Formula	System	Method	Remark	Result
Si(111) with one H on each top Si atom	etch step (*Si)SiF3 + HF(g) + H2O(g) → *SiH + H2O(g) + SiF4(g) (HF breaking the last Si-Si back bond, with H2O as the proton's relay; once the site has reacted with 2 HF), 1.15 nm² cell	HSE06-D3(BJ)//r²SCAN+rVV10	r2SCAN+rVV10 missed its lab check on barriers; a lower path may exist	reaction barrier with respect to the adsorbed reactant 1.30 eV; energy of the transition state relative to the isolated reactants 0.55 eV; activation energy of the reverse reaction, measured from the adsorbed products 1.86 eV; effective barrier including desorption, defined as the largest rise from any state to a later state 1.30 eV
amorphous SiO2 with 4.1 OH per nm²	reaction OH* + Hacac → acac* + H2O (Hacac = acetylacetone (enol)), 1.45 nm² cell	HSE06-D3(BJ)//r²SCAN+rVV10	r2SCAN+rVV10 missed its lab check on barriers; a higher saddle may lie on the way; one patch of a glass that a learned potential made; the slab has a lower form	energy barrier with respect to the adsorbed state 1.45 eV; apparent barrier (transition state vs. separated reactants) 0.27 eV
otherwise H-covered GaN(0001), with one Mg atom in the nearest like top site that isn't bonded to the site	reaction NH2* + H* → NH3(g) (recombinative desorption) at two neighbouring top atoms (Ga-NH2 and Ga-H), H on three top atoms in four, 1.05 nm² cell	HSE06-D3(BJ)//r²SCAN+rVV10	r2SCAN+rVV10 missed its lab check on barriers; its electronic state is in doubt; the surface rearranged as it relaxed	forward reaction barrier, E_a,fwd -0.12 eV; reverse reaction barrier relative to the adsorbed product state 1.58 eV
H-covered Si(001)-2×1 with unrebonded SB steps	reaction H* + H* → H2(g) (recombinative desorption) at two neighbouring atoms of a step's edge (Ge-H and Ge-H), 4.73 nm² cell	rev-vdW-DF2//r²SCAN+rVV10	r2SCAN+rVV10 missed its lab check on barriers; a spin crossing wasn't calculated; a state with two lone dangling bonds may have a lower, spin-polarized form	forward reaction barrier, E_a,fwd 1.58 eV; reverse reaction barrier relative to the adsorbed product state 0.05 eV
amorphous Al2O3 with 7.2 OH/nm²	reaction O-H* + Hf(MeCp)2Me2 → O-Hf(MeCp)2Me* + CH4 (Hf(MeCp)2Me2 = dimethylbis(methylcyclopentadienyl)hafnium), 2.22 nm² cell	r²SCAN+rVV10	this method missed its lab check on barriers; includes a surface proton's move; one patch of a glass that a learned potential made; the slab has a lower form	energy barrier with respect to the adsorbed state 0.28 eV
β-Si3N4(0001) with mixed NH2 (6.0 per nm²) and NH (6.0 per nm²) termination	reaction N-H* + N-SiH2(NHtBu)* → (N)2SiH2* + tBuNH2 (later ligand exchange; following N-H* + SiH2(NHtBu)2 → N-SiH2(NHtBu)* + tBuNH2; the grafted Si is bonded to one NH of the surface), 1.50 nm² cell	r²SCAN+rVV10	this method missed its lab check on barriers	forward reaction barrier, E_a,fwd 2.05 eV; reverse reaction barrier relative to the adsorbed product state 1.70 eV
clean Si(001)-2×1, with its top layer of As	reaction 2 As (top layer) → As2(g) + a dimer vacancy (desorption of a group V dimer) at the two atoms of one dimer (bare As and bare As), 2.36 nm² cell	rev-vdW-DF2//r²SCAN+rVV10	not checked against measurements; for the first to leave a perfect terrace; its electronic state is in doubt; no saddle was found	forward reaction barrier, E_a,fwd 6.16 eV
clean Ru(0001) surface	reaction BuCCH → C6H9* + H* (by C-H scission; BuCCH = 1-hexyne), 1.01 nm² cell	r²SCAN+rVV10	this method missed its lab check on barriers	energy barrier with respect to the adsorbed state 0.62 eV; apparent barrier (transition state vs. separated reactants) -3.09 eV
otherwise clean Si(001)-2×1, with one C atom in the nearest like top site that isn't bonded to the site	reaction SiH2Cl* → SiHCl* + H* (decomposition of an adsorbed fragment; the group's H moves to a surface Si atom that is three or more bonds from its site, and its Si atom bonds to a surface C atom that is two bonds from its site) at the two atoms of one dimer (Si-SiH2Cl and Si-Cl), 2.36 nm² cell	r²SCAN+rVV10	this method missed its lab check on barriers; a lower path may exist; the reference surface relaxed to a lower form	forward reaction barrier, E_a,fwd 1.49 eV; reverse reaction barrier 1.93 eV